Computed values

Formula  Space group  Case  Theory  Remark  Result
cadmium gallate (CdGa2O4)  No. 111  -  DFT (PBEsol)  without LO-TO splitting  highest zone-center phonon frequency 658 cm-1
CaMgPH  No. 166  +1% (11-20) biaxial strain  DFT (PBEsol)  -  energy relative to the unstrained cell 1.160 meV/atom; mean in-plane stress, positive in tension 1.012 GPa